| Crystal | Space group | Case | Theory | Near-Fermi-level density of states (DOS, window half-width ≈ 0.4 eV) [states/eV per atom] |
|---|---|---|---|---|
| trigonal MoS2Se2Ti | #156 | arsenic atom occupying a selenium lattice site (next to 3 Ti), 1 out of 8 | r²SCAN+rVV10 | 0.277 |